## MgZn$_{2}$O$_{3}$ (Imm2, no. 44)
LDA results
remark: doubtful
orientationally averaged effective hole mass (harmonic average): 0.681 mₑ

## Sc4InAlN6 (Cm), +5.4% shear strain between [100] and [010]
PBEsol results
orientationally averaged effective hole mass (harmonic average): 0.632 mₑ
E$_{strain}$: 11.25 meV atom⁻¹
shear stress τ: 6.081 GPa

## huntite-type LaFe$_{3}$B$_{4}$O$_{12}$, +1.5% biaxial strain in the (0001) plane, other dimensions held
r2SCAN results
remark: not the ground state; doubtful
orientationally averaged effective hole mass (harmonic average): 6.678 mₑ

## alpha-NaOH (Cmcm), +5.4% shear strain between [100] and [010]
PBE results
remark: doubtful
orientationally averaged effective hole mass (harmonic average): 1.421 mₑ

## GeBi$_{2}$As$_{2}$I$_{2}$ (R-3m, no. 166)
r2SCAN+rVV10 results
remark: doubtful: the gap is so narrow that the bands may be inverted
orientationally averaged effective hole mass (harmonic average): 0.038 mₑ

## Sc$_{2}$AlN$_{3}$ (Immm, no. 71), +1.5% biaxial strain in the (001) plane
r2SCAN+rVV10 results
orientationally averaged effective hole mass (harmonic average): 0.413 mₑ
E$_{strain}$: 7.353 meV atom⁻¹
half-trace of the in-plane stress tensor (compression negative): 7.525 GPa

## YSc$_{2}$In$_{2}$N$_{5}$ (Imm2, no. 44), +1% uniaxial strain along [100], other dimensions held
PBE results
remark: doubtful
orientationally averaged effective hole mass (harmonic average): 0.574 mₑ

## MgZnSi$_{2}$N$_{4}$ (P2$_{1}$, no. 4)
PBEsol results
remark: doubtful
orientationally averaged effective hole mass (harmonic average): 1.290 mₑ

## NaAgLi$_{2}$H$_{8}$N$_{4}$ (C2, no. 5), +1.2% uniaxial strain along [001]
vdW-DF2 results
orientationally averaged effective hole mass (harmonic average): 1.764 mₑ

## In$_{4}$Ga$_{4}$P$_{5}$As$_{3}$ (Cm, no. 8), -0.8% uniaxial strain along [010]
PBE results
remark: doubtful: the gap is so narrow that the bands may be inverted
orientationally averaged effective hole mass (harmonic average): 0.065 mₑ

## TiSn3S3Se5 (P3m1), +1% biaxial strain in the (0001) plane, other dimensions held
PBE+D3(BJ) results
remark: doubtful: the gap is so narrow that the bands may be inverted
orientationally averaged effective hole mass (harmonic average): 0.852 mₑ

## Tl2Y2S3O (Pm), -1% biaxial strain in the (001) plane
r2SCAN+rVV10 results
orientationally averaged effective hole mass (harmonic average): 0.419 mₑ